Simulation summary

Task: estimate the r2SCAN ΔSCF on r2SCAN+rVV10 geometries result for a surface Al atom (bonded to 3 N, and to C of the adsorbate; 1.9 Å below the adsorbate-free surface's top heavy atom) beside intact adsorbed SiMe3(NMe2) on AlN(0001) surface with three F atoms per four surface Al atoms (coverage 1.00 per nm²) (remark: its lab check passed, but had no case like this; the slab has an unscreened polarization field; the slab's own field lowers the top's lines by roughly 0.55 eV against the substrate's; a bond of the surface opens).
Answer: aluminum 2p3/2 core-electron binding energy shift (ΔCEBE) from the same level in the substrate 0.31 eV and initial-state term of ΔEB(Al 2p3/2) relative to the substrate line 0.25 eV

Task: estimate the r2SCAN-D4/SMD//B3LYP-D4 result for the Ge–Si bond oxidation reaction between Ge(SiH3)(OH)2-SiH3 (cluster representation of SiGe) and the aqueous H2O2/NH3 system (3 further explicit waters, etchant at 1 mol/L, its parts already together, multistep oxidation) (remark: this method missed its lab check; the change with temperature is unreliable; ωB97M-V's barriers for Ge and SiGe are far above those from measured etch rates).
Answer: log10 of the Eyring rate constant per bond (s⁻¹) at 80 °C and 1 M preassociated etchant 5.9

Task: estimate the r²SCAN result for interstitial O near the interface of SiO2 on the polar faces of GaN (3.0 Å into the GaN from interface 1, the Ga face, (0001), of GaN against SiO2, bonded to 4 Ga at charge +2, bonded to 3 Ga + 1 N at charge 0) (remark: one site in one model; includes a wider rearrangement of the stack; the defect moves or rebonds away from this site; the same calculation in HSE06 missed its lab check).
Answer: ε(+2/+1) − E_VBM, GaN 0.86 eV and ε(+1/0) − E_VBM, GaN 1.80 eV

Task: estimate the HSE result for a pair made of a C-on-O substitution and a Ga-on-Al substitution in α-Al2O3 (charge 0, spin 1, about C1 symmetry, nucleus: O with 4 Al at 1.86 to 1.99 Å, 2.73 Å from the atom with the most spin, mean of 2 alike).
Answer: a_iso(¹⁷O) -12.1 MHz, electron–nuclear dipolar coupling constant T for ¹⁷O (A∥ = A_iso + 2T) -3.39 MHz, eQV_zz/h at the ¹⁷O nucleus 2.26 MHz, quadrupolar asymmetry parameter ηQ 0.47, spin-up minus spin-down electron count in the atom's Voronoi cell 0.042 electrons and local s-channel spin population (PAW-sphere projection) 0.003 electrons

Q: What does HISS give for interstitial O in MgO (net spin 1 μB at charge +1 and 0 μB at charge 0) (remark: such values missed their lab check)?
A: The vertical PL energy, conduction band electron captured by the defect at q = +1 is 5.07 eV and the vertical valence-band-to-defect transition energy, initial charge +1 is 2.74 eV.

Task: estimate the rev-vdW-DF2 result for the elementary step RhCl(PF3)2* → RhCl(PF3)* + PF3* over Rh(211) in the presence of 7.3 preadsorbed CO species per nm² (1.78 nm² cell) (remark: this method missed its lab check on clean surfaces' barriers; it may split as it lands).
Answer: activation barrier relative to the adsorbed reactant 0.09 eV

Q: What does LAK on r2SCAN geometries give for an O atom (bonded to 2 In and 2 Ga; 3.98 Å from the defect) at interstitial H (charge -1; as a hydroxyl; nearest metals Ga at 2.3 Å, In at 2.6 Å, In at 2.7 Å, Ga at 2.7 Å and Ga at 2.7 Å) in amorphous In-Ga oxide (In:Ga = 1:1) (remark: such values missed their lab check; a learned potential made the glass; metals trap two of the electrons, and in HSE06 such forms are almost never as stable as charge +1; includes a lasting rearrangement of the glass)?
A: The ¹⁷O QCC (C_Q) is -1.74 MHz.

Task: estimate the PBEsol on HSE06 geometries result for a pair made of a N-on-O substitution and an In vacancy in bixbyite In2O3 (charge 0, spin 1, on the In site with 6 O at a mean 2.19 Å, about C1 symmetry).
Answer: total spin population on the In atoms 0.11 electrons, total spin population on the N atoms 1.11 electrons and total spin population on the O atoms 0.78 electrons

Task: estimate the r²SCAN result for As on Ga's site in β-Ga2O3 [C2/m] (on the Ga site with 6 O neighbours at a mean 2.00 Å, net spin 1 μB at charge +1 and 0 μB at charge 0, in a metastable form at charge +1) (remark: one charge is never the lowest (negative U); the host also self-traps holes; such energies were too low in their lab check).
Answer: vertical transition energy for radiative hole capture, initial charge state 0 0.72 eV and vertical valence-band-to-defect transition energy, initial charge +1 2.91 eV

Q: What does r²SCAN give for a pair made of a N-on-Se substitution and an O-on-Se substitution in 2H-WSe2 [P63/mmc] (2H polytype, at the measured lattice, charge -1, C3v symmetry, atom: the defect's O, with 3 W and 1 N as neighbours)?
A: The highest local vibrational mode (LVM) frequency with only this atom allowed to move is 592 1/cm, the single-atom vibrational frequency along the axis of intermediate stiffness with all other atoms frozen is 430 1/cm and the Einstein-oscillator wavenumber ν̃_E for one atom vibrating along its axis of smallest force constant in an otherwise rigid lattice is 428 1/cm.

Task: estimate the r2SCAN+rVV10//rev-vdW-DF2 result for the reaction cyclo[CH(SiH2)CHCHCHCH]* → cyclo[CH(SiH)CHCHCHCH]* + H* on Si-terminated HfSi(210) (axes b < c < a) (remark: not checked against measurements).
Answer: energy of reaction with all species adsorbed separately -0.02 eV

Task: estimate the r²SCAN result for the substitutional Ru-Cl pair (both on Mo sites) in Mo [Im-3m] (108-site supercell) (remark: this method missed its lab check on indium's pairs in Cu and Ag).
Answer: E_bind for the most energetically favourable geometry found (positive if bound) 0.377 eV

Q: What does GGA-PBEsol give for the band of the bend of OH bonded to Si (mixed with the Si-O stretch of OH bonded to Si; motion of the slab's own bonds; 4 modes per cell) at the reacting site before the step O-H* + RuCpEt(CO)2 → O-Ru(C5H5)(CO)2* + C2H6 on (101)-oriented alpha-cristobalite SiO2 with 4.9 Q3 Si-OH surface sites per nm² (1.6 nm² cell) (remark: not checked against measurements)?
A: The infrared intensity I⊥ (per cell, field perpendicular to the surface plane) is 50 km/mol.

Task: estimate the r²SCAN result for an In atom (bonded to 6 O; 2.73 Å from the defect) at interstitial H (charge -1; as a hydroxyl; nearest metals In at 2.4 Å, In at 2.7 Å, In at 2.7 Å, In at 3.3 Å and In at 3.4 Å) in a-In-Zn-O (cation ratio In:Zn = 2:1) (remark: such values missed their lab check, which had only other elements; a learned potential made the glass; it may ionize in a larger cell; metals trap two of the electrons, and in HSE06 such forms are almost never as stable as charge +1; the sign means little, as η is near 1).
Answer: QCC C_Q for In-115 -174 MHz and ηQ 0.93

Task: estimate the rev-vdW-DF2 with HSE06 band edges result for a B-on-Pb substitution in galena (PbS) [Fm-3m] (with the pure elements as reservoirs) (remark: not checked against measurements).
Answer: defect formation energy at mid-gap 1.55 eV and thermodynamically stable charge state at EF = E_VBM + Eg/2 1 e

Q: What does RPBE on rescaled r2SCAN geometries give for an unsupported (100) film with a thickness of 0.67 nm, made of NbP [I41md] (4 atomic layers, with 2.6 N atoms/nm² adsorbed in an ordered layer on the top face) (remark: this method missed its lab check on elements' work functions)?
A: The average work function of the top and bottom surfaces is 4.69 eV.